{"compound": "Mg_Mo in free-standing monolayer 2H-MoTe₂", "method": "r2SCAN+rVV10", "most stable charge state for EF at midgap [e]": -1}